Computed values

Compound & Space group & Theory & Result \\
\hline
CaIn & Pm-3m & DFT-r2SCAN & visible light transmittance of a film 10 nm thick 39 %; polarization-dependent reflectance difference (633 nm) 0 points \\
CaGa4 & I4/mmm & DFT-r2SCAN & visible light transmittance of a film 10 nm thick 13 % \\